{"compound": "reaction in which aqueous H2O2 retains its O–O bond while splitting the Ge–N bond of a GeF3-NH2 cluster mimicking an oxidized germanium nitride surface", "system": "associative attack at 1 molar etchant, with 3 more water molecules included explicitly", "method": "ωB97M-V/SMD//B3LYP-D4", "remark": "this method missed its lab check", "overall free-energy barrier ΔG‡ (25 °C, largest climb from the reactants or any earlier minimum) [kJ/mol]": 85.3, "decadic logarithm of the Eyring–Polanyi rate per bond in s⁻¹ at 25 °C with etchant at 1 mol dm⁻³": -2.1}